Computed values

| compound | symmetry | case | method | remark | result |
|---|---|---|---|---|---|
| CuTlTe2 | P-4m2 | - | BEEF-vdW | - | minimum optical phonon frequency ω_min at the Γ point (imaginary modes negative) 30.53 cm⁻¹ |
| In3Ga3Sb2As4 | P3m1 | - | PET-MAD-S 1.6 (machine-learned potential) | - | volume per atom 27.7 Å³ per atom |
| RuNi2Pt2Pd | P4/mmm | - | DFT (LDA) | doubtful: it includes the strain energy of another functional's geometry | heat of formation 0.00 eV/atom |
| Ga6NP5 | P3m1 | -1% biaxial strain in the (0001) plane | hybrid DFT (HSE06) | - | computed lowest direct bandgap 0.388 eV |